First-principles data

Compound  Space group  Theory  Calculated electronic band gap [eV]
ThSe2Cl2  C2/m  HSE06+D3(BJ)  1.78